| compound | space group | case | theory | remark | result |
|---|---|---|---|---|---|
| ruthenium monosilicide | No. 221 | diffusion of interstitial Ge | r2SCAN | - | net Bader charge of the Ge atom in the transition state -0.48 e; μ(Ge) at the transition state 0 μ_B; V_rel (saddle point) 28.3 Å3; shortest Ge-Si interatomic distance at the saddle point 2.16 Å; shortest Ge-Ru interatomic distance at the saddle point 2.26 Å |
| aqueous cleavage of the Zn-O bond of Zn(OH)(H2O)2-OZn(OH)(H2O)2 (a cluster model of an oxide of In, Ga, Zn or Sn, such as IGZO or ITO) by HO2⁻ (keeping its O-O bond) | - | 3 further explicit waters, etchant at 1 mol/L, a path on which the metal first binds the new group | ωB97M-V/SMD//B3LYP-D4 | this method missed its lab check; the metal has fewer neighbors than in many solids, so may react far more easily than its film; the metal may hold too few waters; ωB97M-V's barriers on metals are below measured ones; forms with a further bridge, which can be much lower, were left out | gas-phase electronic contribution to ΔG‡ at 25 °C 49.1 kJ mol⁻¹; contribution of implicit solvation to the free energy of activation at 25 °C -15.7 kJ mol⁻¹; ΔZPVE term in ΔG‡ (25 °C) -4.1 kJ mol⁻¹; ΔH_therm contribution to ΔG‡(25 °C) 0.7 kJ mol⁻¹; -TΔS term in the Gibbs free energy barrier at 25 °C -1.6 kJ mol⁻¹ |
| β-Si₃N₄(0001) (NH₂: 6.0 nm⁻², NH: 6.0 nm⁻²) | - | band of the antisymmetric N-H stretch of weakly hydrogen-bonded NH2 bonded to Hf and Si (one mode per cell) at the reacting site before the step N-Hf(NH2)(NMe2)2* + NH3 → N-Hf(NH2)2(NMe2)* + HNMe2 (earlier: Hf(NMe2)4 binds at N-H and loses NMe2 as HNMe2, then NH3 replaces the grafted group's NMe2 with NH2, releasing HNMe2), 1.5 nm² cell | r2SCAN+rVV10 | such values missed their lab check in r2SCAN+rVV10 | harmonic vibrational frequency 3536 cm^-1; harmonic wavenumber with deuterium substituted for hydrogen 2601 cm^-1 |
| rhombohedral lanthanum aluminate | No. 167 | Cu at the Al position, net spin 1 μB at charge +1 and 2 μB at charge 0 | r2SCAN | - | ΔQ (+1/0) 1.34 amu^½ Å; maximum atomic displacement between charge states +1 and 0 0.07 Å |
| reaction Ni(PF3)* → Ni* + PF3* on Ni-terminated δ-Ni2Si(100) (axes b < a < c) precovered with 8.6 SiCl per nm² | - | 1.05 nm² cell | harmonic transition-state theory on RPBE//rev-vdW-DF2 | the layer rearranges into a lower form than its reference; the layer has a lower arrangement that the search missed; the layer rearranges into a higher form than its reference, and a lower one may exist | log10 of the site-normalized backward rate constant in s⁻¹ at unit coverages, 300 °C 1.6 |
| COOH adsorbed on the Rh(111) surface with 1.9 preadsorbed EtCp ligands per nm² | - | 1.57 nm² cell | rev-vdW-DF2 | - | minimum bond length from adsorbed-species oxygen to surface rhodium 2.22 Å; minimum bond length from adsorbed-species carbon to surface rhodium 1.96 Å; r_max(O–C), adsorbate-internal bonds 1.35 Å; O–H bond distance in the adsorbate 0.98 Å |
| gas-phase abstraction Rh(cod)Cp + F → Rh(cyclo[CH2CH2CHCHCH2CHCHCH])Cp + HF | - | cod: 1,5-cyclooctadiene | ωB97M-V//ωB97X-D3(BJ) | this method missed its lab check on activation energies | enthalpy of activation at 298 K (doublet pathway, from separated reactants) -135.2 kJ mol⁻¹ |
| gallium zinc oxide (amorphous, 1 Ga per 5 Zn) | - | O atom (bonded to 4 Zn; 3.97 Å from the defect) at interstitial H (charge -1; as a hydroxyl; nearest metals Zn at 2.5 Å, Zn at 2.5 Å, Zn at 2.6 Å, Zn at 2.6 Å and Zn at 2.9 Å) | HSE06 on r2SCAN geometries | such values missed their lab check; a learned potential made the glass; it may ionize in a larger cell; metals trap two of the electrons, and in HSE06 such forms are almost never as stable as charge +1; includes a lasting rearrangement of the glass | ¹⁷O C_Q 4.62 MHz |
| reaction Ir(C2H4)2(Cp)* → Ir(cyclo[CCHCHCHCH])(C2H4)2* + H* on Ir(211) | - | - | harmonic transition-state theory on r2SCAN+rVV10//rev-vdW-DF2 | the same calculation in rev-vdW-DF2 missed its lab check on barriers; an adsorbate's ring lies on the surface, and has nearly left its metal; the barrier may be far too high, as the path may not begin at the reactant's lowest pose; it probably has a faster way to split | log10(k1/s⁻¹), forward step, T = 200 °C 1.0; log10(k1/s⁻¹), forward step, T = 300 °C 2.9; log10(k1/s⁻¹), forward step, T = 400 °C 4.2; log10 of the site-normalized backward rate constant in s⁻¹ at unit coverages, 300 °C -5.5 |
| N DB with three Ga back bonds near the Al₂SiO₅/(0001) GaN interface | - | 1.1 Å into the GaN from interface 2, the N face, (000-1), of GaN against Al2SiO5, total charge 0, reaction: N• + H2 → N-H + H | HISS | one path at one site in one model; the dangling bond's spin starts on another atom; not checked against measurements | ΔE_rxn (separated reactants → separated products) -0.36 eV |
| isolated Rh atom dissolved in a-SiOₓ of composition x = 1.5 | - | charge +3, Fermi level at mid-gap, mean over cells' lowest sites | r2SCAN | not checked against measurements; the glass is a bond-switching model; the glass settled further in some cells | E_sol (ref. bulk Rh) 7.00 eV; E_sol vs. isolated Rh atom 1.60 eV |
| (2×1)-reconstructed Si₀.₅Ge₀.₅(100) surface with each dimer atom terminated by one chlorine atom | - | etch step (*Si)SiCl3 + *Ge-Cl → *Si-*Ge + SiCl4(g), where the two that stay were already bonded before the step (SiCl4 leaving, with a neighbour's Cl; once the site has reacted with 2 HCl), at the Si that starts bonded to Cl at 2.04, Cl at 2.04, Cl at 2.04 and Si at 2.38 Å, whose 2.38 Å bond breaks, 1.22 nm² cell | r2SCAN+rVV10 | includes the strain of a crowded layer; one random arrangement of the alloy | transition-state shift in the cell's outward dipole moment, referenced to the surface before the step 0.22 e Å; Hirshfeld (stockholder) charge of the reacting germanium atom in the activated complex 0.07 e; Hirshfeld (stockholder) charge of the reacting chlorine atom in the activated complex 0.01 e |